Computed values

We ran DFT-r2SCAN on Ca₄LaIn₅ (#123) and found that its mean atomic volume is 28.8 Å3/atom.
When Y₄SbTe₃ (#139) is calculated with r2SCAN+rVV10, the mean atomic volume is 29.1 Å3/atom.
We ran DFT-r2SCAN on La₂Cu₅Ga₃ (#72) and found that its mean atomic volume is 18.0 Å3/atom.
We ran DFT-r2SCAN on MgAlF5 (C2/c) and found that its mean atomic volume is 11.0 Å3/atom.